{"compound": "BaNiO3", "space_group": "P63mc, No. 186", "system": "point defect Cr(Ni), substituted fraction x = 1/6", "method": "MVS", "net magnetic moment of the simulation cell (spin only) [μ_B]": 1.987, "maximum local spin moment [μ_B]": 1.696}
{"compound": "RhNiCuGa", "space_group": "F-43m, No. 216", "system": "(110) face, d_slab = 4.1 Å", "method": "PBEsol", "DOS near EF (about ±0.2 eV) [states/eV per atom]": 1.026}